Calculated properties

According to HSE06, chromium interstitial migration in anatase (TiO2) (path: the lowest for long-range travel, charge +3) (remark: a rival form or path lies close; the supercell may bias an open shell's anisotropy; not checked against measurements) has a lowest principal value of the migration dipole tensor, P_saddle − ⟨P_ground⟩ with the ground state averaged over its orientations (positive when it dilates the lattice) of -9.3 eV, a middle eigenvalue of ΔP = P_saddle − ⟨P_ground state⟩, with ⟨ ⟩ the average over orientations (positive for lattice expansion) of -1.9 eV and a ΔP_max, largest principal elastic dipole of the transition state after subtracting the orientation-averaged ground-state dipole (positive for dilatation of the crystal) of 4.8 eV.
According to PBEsol, the Vac_Ca–Sn_Ca pair in cubic CaF2 (space group Fm-3m) (in the lowest-lying minimum on its diffusion path) (remark: a rival form or path lies close; not checked against measurements) has a relaxation volume of the defect with charge 0 of 3.0 Å^3.
According to rev-vdW-DF2, a pair of carbon atoms replacing neighboring sulfur atoms on opposite faces of a free-standing 2H-phase MoS2 monolayer (remark: such values missed their lab check) has a donor level (+/0) above Ev of -0.26 eV, a donor level (+/0) below Ec of 1.99 eV, a vacuum-aligned ε(+1/0) of -6.42 eV, an acceptor level (0/-) above Ev of 0.92 eV, an acceptor level (0/-) below Ec of 0.80 eV and a vacuum-aligned ε(0/-1) of -5.24 eV.
According to r²SCAN with HSE06 band edges, the point defect Gd_Sn in tetragonal SnZn2O4 (space group P4122) (using elemental reference phases for the atomic chemical potentials) (remark: the guest's 4f shell is frozen; not checked against measurements) has a defect formation energy at mid-gap of -2.16 eV and an equilibrium charge state for a mid-gap Fermi level of -1 e.
At the r²SCAN with semicore states level, a Zn atom (bonded to 4 O at 1.95 to 2.05 Å) in amorphous 2:3:1 indium-gallium-zinc oxide (quenched, defect-free, sample ID 7) (remark: such values missed their lab check; a learned potential made the glass) shows a nuclear quadrupole coupling constant C_Q of ⁶⁷Zn of -12.0 MHz.
At the DD-RSH-CAM level, the point defect Li_Zn in orthorhombic ZnMgO2 (space group Pmc21) (ordered alloy) (remark: this method missed its lab check on levels) shows a ZPL (e⁻ capture at q = 0) of 3.37 eV, a Franck–Condon shift for electron capture at charge 0 of 1.43 eV, a mean phonon energy ħω for electron capture at q = 0 of 52 meV, a Huang–Rhys factor S (lower bound, electron capture, q = 0) of 27.8, a classical CC-diagram barrier to nonradiative electron trapping by a defect of charge 0 of 0.65 eV and a free-to-bound emission peak (radiative electron capture, initial q = 0) of 1.94 eV.
At the transition-state theory on rev-vdW-DF2//r²SCAN+rVV10 level, the reaction (O)2AlMe* + H2O → (O)2Al(OH)* + CH4 (co-reactant's ligand exchange; following O-H* + AlMe3 → O-AlMe2* + CH4 and then O-H* + O-AlMe2* → (O)2AlMe* + CH4; the grafted Al is bonded to two O and one OH of the surface) on α-Al2O3(0001), hydroxylated, 15.3 bridging OH groups/nm² (1.37 nm² slab cell) (remark: r2SCAN+rVV10 missed its lab check on barriers) shows a log10 of the reaction rate per free site in s⁻¹ from the gas at 1 Torr and 100 °C of -4.8, a log10 of the reaction rate per free site in s⁻¹ from the gas at 1 Torr and 200 °C of -3.4, a log10 of the reaction rate per free site in s⁻¹ from the gas at 1 Torr and 300 °C of -2.5, a log10 of the reaction rate per free site in s⁻¹ from the gas at 1 Torr and 400 °C of -1.9, a log10 of the rate constant in s⁻¹ from the adsorbed state at 100 °C of -2.1 and a log10 of the rate constant in s⁻¹ from the adsorbed state at 200 °C of 0.9.
At the r²SCAN with semicore states level, an O atom (bonded to 2 In, 1 Ga and 1 Zn at 1.83 to 2.20 Å) in amorphous 3:2:1 indium-gallium-zinc oxide (quenched, defect-free, sample ID 4) (remark: such values missed their lab check; a learned potential made the glass) shows a ¹⁷O quadrupolar coupling constant C_Q of -2.79 MHz.
According to PBEsol on rescaled r²SCAN geometries, a freestanding 1.3 nm thick membrane with (0001) surface orientation, made of hexagonal TaN (space group P-6m2) (conduction along [1-100] at 300 K, ordered array of 6.7 oxygen adatoms per nm² on the upper face of 9 atomic layers ending in tantalum on both sides) (remark: not checked against measurements; a slightly lower magnetic state may exist) has a Sharvin conductance per unit width with EF shifted by -0.2 eV of 8.43 G₀/nm, a Sharvin conductance per unit width with EF shifted by -0.1 eV of 8.18 G₀/nm, a Sharvin conductance per unit width with EF shifted by +0.1 eV of 6.44 G₀/nm and a Sharvin conductance per unit width with EF shifted by +0.2 eV of 5.38 G₀/nm.
According to transition-state theory with Eckart tunneling on PBE0-D3(BJ)//ωB97X-D3(BJ), the protolytic elimination of CH4 from Al(CH3)(NH2)Cl + NH3 to form Al(NH2)2Cl in the gas phase (remark: the same calculation in ωB97M-V missed its lab check on rates) has a log10 of the high-pressure-limit rate constant (cm³ molecule⁻¹ s⁻¹) at 100 °C of -16.4, a log10 of the high-pressure-limit rate constant (cm³ molecule⁻¹ s⁻¹) at 200 °C of -15.8, a log10 of the high-pressure-limit rate constant (cm³ molecule⁻¹ s⁻¹) at 300 °C of -15.3 and a log10 of the high-pressure-limit rate constant (cm³ molecule⁻¹ s⁻¹) at 400 °C of -14.9.
According to binary-encounter-Bethe (BEB) theory on G0W0 levels//ωB97X-D3(BJ), gaseous MgCp(NHtBu) (name: (tert-butylamido)(cyclopentadienyl)magnesium) (remark: not checked against measurements) has a total ionization cross section at an incident electron energy of 8 eV of 0.0692 Å², a total ionization cross section at an incident electron energy of 10 eV of 0.904 Å², a total ionization cross section at an incident electron energy of 12 eV of 2.24 Å², a total ionization cross section at an incident electron energy of 15 eV of 5.45 Å², a total ionization cross section at an incident electron energy of 20 eV of 12.0 Å² and a total ionization cross section at an incident electron energy of 30 eV of 21.2 Å².
According to HSE06, interstitial H near the interface of Al2O3 on In-terminated InP(001) (6.1 Å into the InP from interface 2, the lower cation-terminated (001) face of InP against Al2O3, bonded to 1 P at charge +1, bonded to 1 In at charge -1) (remark: one site in one model) has a net spin moment of the cell at charge +1 of 0.00 Bohr magnetons, a minimum bond length at the H atom (H–P bond), charge state +1 of 1.422 Å and an intrinsic atomic orbital charge, H atom, q = +1 of -0.03 e.
At the HSE06 on r²SCAN geometries level, an In atom (bonded to 4 O; to 5 O without the defect; 2.34 Å from the defect) at an O vacancy (charge +2; the missing O was bonded to 3 In and 1 Ga; nearest metals Ga at 2.2 Å, In at 2.3 Å, In at 2.8 Å and Ga at 3.9 Å) in amorphous 10:1:1 indium-gallium-zinc oxide (remark: such values missed their lab check, which had only other elements; a learned potential made the glass; includes a lasting rearrangement of the glass) shows a C_Q (e²qQ/h) of ¹¹⁵In of -185 MHz.
According to r2SCAN, an O atom (of a hydroxyl; neighbours Ga at 1.93 Å (which has 4 O), In at 2.16 Å (6 O); H at 0.979 Å; 0.98 Å from the defect) at interstitial H (charge -1; as a hydroxyl; nearest metals In at 2.5 Å, Ga at 2.6 Å, Ga at 2.6 Å, In at 3.0 Å and Ga at 3.2 Å) in amorphous oxide of In and Ga in the atomic ratio 1:5 (remark: such values missed their lab check; a learned potential made the glass; metals trap two of the electrons, and in HSE06 such forms are almost never as stable as charge +1) has a ¹⁷O quadrupolar coupling constant C_Q of 6.46 MHz and an EFG tensor asymmetry of 0.67.
According to r2SCAN, an O atom (bonded to 3 In; 2.71 Å from the defect) at interstitial H (charge -1; as H on metal; nearest metals In at 1.9 Å, In at 2.0 Å, Zn at 2.9 Å, In at 3.1 Å and In at 3.1 Å) in amorphous oxide of In and Zn in the atomic ratio 2:1 (remark: such values missed their lab check; a learned potential made the glass; usually not the lowest form at this charge) has a ¹⁷O quadrupolar coupling constant C_Q of 3.64 MHz and an EFG tensor asymmetry of 0.57.
At the HSE06 (partly with r²SCAN force constants) + T-matrix and Boltzmann transport level, the point defect W_C in 4H-SiC (space group P63mc) (4H, C(h) site, q = +2, W off-site in an interstitial-vacancy-like geometry, no phonon-carrier scattering, n_def = 1e20 cm⁻³) (remark: the same calculation in r2SCAN missed its lab check on dopants that give free carriers; the defect's scattering is probably a little low; from a small supercell, whose images affect the defect strongly) shows an in-plane (⊥ c) lattice thermal conductivity at 300 K of 88.3 W/m-K and a κL ∥ c at 300 K of 85.0 W/m-K.
At the HSE06 on r²SCAN geometries level, an O atom (bonded to 1 Ga and 2 Zn; 3.09 Å from the defect) at two interstitial H from a split H2 (charge 0; as one H on metal and a hydroxyl; the metals nearest to either H are Zn at 1.6 Å, Ga at 2.5 Å, Zn at 2.5 Å, Ga at 3.2 Å and In at 3.7 Å) in amorphous InGaZnO4 with a low mass density of 4.75 g cm⁻³ (remark: such values missed their lab check; a learned potential made the glass) shows a ¹⁷O quadrupolar coupling constant C_Q of 4.85 MHz.
At the HSE06 on r²SCAN+rVV10 geometries level, Be-Zr co-doped wurtzite AlN with 16.7% Be and 16.7% Zr on the cation sites (0 GPa, one Al32Be8Zr8N48 quasirandom supercell, lowest of the unconstrained ferroelectric switching paths found, 48 formula units) (remark: not checked against measurements) shows a switching barrier Eb of 37.4 meV per formula unit.
According to r2SCAN, cubic HfN (space group Fm-3m) (fully relaxed (111)[11-2] shear deformation) (remark: past the first instability in r2SCAN) has an interatomic distance of the most elongated Hf-N neighbor pair at 49% applied shear strain of 2.716 Å.
According to optB88-vdW//rev-vdW-DF2, the reaction RuCp2(g) + [AlH(CH3)2]3(g) → RuAl(s) + 2 Al(CH3)3(g) + 2 CpH(g) + 1/2 H2(g) (remark: this method missed its lab check, putting depositions too far uphill) has an electronic contribution to the reaction energy of 0.20 eV.
At the r2SCAN level, cubic CeO2 (space group Fm-3m) (C1 (fluorite) structure, fully relaxed tensile deformation in the [100] direction) (remark: run without spin, though a magnetic state lies lower at the highest stress; past the first instability in r2SCAN) shows a lateral strain ε_lat normal to the plane containing the load axis and [010] at 37.5% longitudinal tensile strain of -3.3 %, a lateral strain ε_lat normal to the plane containing the load axis and [010] at 40% longitudinal tensile strain of -3.1 %, a lateral strain ε_lat normal to the plane containing the load axis and [010] at 42.5% longitudinal tensile strain of -3.0 %, a lateral strain ε_lat normal to the plane containing the load axis and [010] at 45% longitudinal tensile strain of -2.8 %, a lateral strain ε_lat normal to the plane containing the load axis and [010] at 47.5% longitudinal tensile strain of -2.6 % and a lateral strain ε_lat normal to the plane containing the load axis and [010] at 50% longitudinal tensile strain of -2.4 %.
At the r2SCAN level, the point defect Ti_Al in rhombohedral perovskite AlLaO3 (total magnetic moment 0 μB for q = +1 and 1 μB for q = 0) (remark: such values missed their lab check) shows a PL FWHM (0 K, hole capture, initial charge 0) of 0.52 eV.
According to LAK ΔSCF on r²SCAN geometries, a Zn atom (with a share of the trapped electrons; neighbours O at 1.89 and 2.01 Å; nearest metal Ga at 2.32 Å; 2.31 Å from the defect) at interstitial H (charge -1; as a hydroxyl; nearest metals Zn at 2.3 Å, Zn at 2.4 Å, Ga at 2.6 Å, Zn at 2.9 Å and Ga at 2.9 Å) in amorphous oxide of Ga and Zn in the atomic ratio 1:1 (remark: not checked against measurements; a learned potential made the glass; metals trap two of the electrons; includes a lasting rearrangement of the glass; without the cell's charged background, about 0.2 eV higher per unit of positive charge) has a Zn 2p binding energy relative to the average for zinc in the defect-free film of 0.57 eV.
According to RPBE//rev-vdW-DF2, the reaction Ni(Me-amd)2* → Ni(Me-amd)* + Me-amd* on Al/Ni-terminated NiAl(110) precovered with 5.5 C2H5 per nm² (1.64 nm² cell, Me-amd: N,N'-dimethylacetamidinate) (remark: the barrier may be far too high, as the path may not begin at the reactant's lowest pose; counts from the reactant's rearranged layer; the top may be too high, as its layer is in a higher form than the reactant's; the search may have missed a lower arrangement of the layer; the barrier may be far too high, as the top wasn't joined to the reactant; getting through the layer probably has a higher barrier; no saddle, as the path falls straight to the products) has a maximum energy along the proposed reaction path, relative to the gas-phase reactant of 4.64 eV.